At the PBEsol level, Si: the Si(001) surface with 1 N and 3 O added, structure 814a1d shows a net change in energy since the start of -0.36 eV.